Simulation summary

With DFT (LDA), we obtain for tetragonal Mo3Cr4 (I4/mmm, tetragonal) (remark: doubtful: it includes the strain energy of another functional's geometry) a formation enthalpy of 0.1 eV atom⁻¹.
Calculations on tetragonal AgIn5 (P4/mmm, tetragonal) with hybrid DFT (HSE06) (remark: doubtful: it includes the strain energy of another functional's geometry) yield a formation enthalpy of 0.0 eV atom⁻¹.
Calculations on orthorhombic silver trifluoride (AgF3) (Pnma, orthorhombic) with DFT (PBEsol) yield a formation enthalpy of -1.0 eV atom⁻¹.
With DFT (PBEsol), we obtain for monoclinic GdRuO4 (P2_1/c, monoclinic) (remark: not the ground state) a formation enthalpy of -2.1 eV atom⁻¹.
Calculations on tetragonal ordered Zr0.5Ti0.5O2 (I4_1md, tetragonal) with MS-PBEl (remark: doubtful: it includes the strain energy of another functional's geometry) yield a formation enthalpy of -3.2 eV atom⁻¹. Experiment gives ZrTiO4 (Pbcn) a formation enthalpy of -2024.1 kJ/mol (298 K).
Calculations on rhombohedral Mg2Cd3STe4 (R3m, rhombohedral) with rSCAN (remark: doubtful: it includes the strain energy of another functional's geometry) yield a formation enthalpy of -0.8 eV atom⁻¹.
With PET-MAD-S 1.6 (machine-learned potential), we obtain for monoclinic ordered TaSe1.75S0.25 (Pm, monoclinic) (remark: doubtful: it includes the strain energy of another functional's geometry) a formation enthalpy of -1.0 eV atom⁻¹.
With DFT (PBEsol), we obtain for tetragonal TaPd9InGa (I4/mmm, tetragonal) a formation enthalpy of -0.5 eV atom⁻¹.
Calculations on a freestanding sheet of monoclinic TaSnPt2Se8 (Pm, monoclinic) (1L) with optPBE-vdW yield a formation enthalpy of -0.4 eV atom⁻¹.
Calculations on tetragonal Pt4AuCu (P4/mmm, tetragonal) with r2SCAN+SOC (remark: doubtful: it includes the strain energy of another functional's geometry) yield a formation enthalpy of 0.0 eV atom⁻¹.
Calculations on HgZnSTe (P2) with r2SCAN+D3(BJ) yield a formation enthalpy of -0.4 eV atom⁻¹.
With PBEsol+SOC, we obtain for tetragonal La4Y4Sc (I4/mmm, tetragonal) a formation enthalpy of 0.0 eV atom⁻¹.
With DFT (r2SCAN), we obtain for rhombohedral BaSrPdGa (R3m, rhombohedral) a formation enthalpy of -0.6 eV atom⁻¹.
Calculations on monoclinic Ag2Cu7 (C2/m, monoclinic) with DFT (r2SCAN) yield a formation enthalpy of 0.1 eV atom⁻¹.
With DFT (PBEsol), we obtain for orthorhombic ordered Mg0.5Cd0.5O (Pmmn, orthorhombic) a formation enthalpy of -1.9 eV atom⁻¹.
Calculations on Rh3Co4Ti (Pmm2) with DFT (r2SCAN) (remark: doubtful: it includes the strain energy of another functional's geometry) yield a formation enthalpy of -0.1 eV atom⁻¹.